Calculated properties

1. C$_3$H$_5$N$_4$NaO$_6$ (space group P2$_1$/c): r2SCAN+rVV10 energy above the convex hull 520 meV per atom, E$_{coh}$ 4.28 eV per atom, ρ 1.94 g/cm^3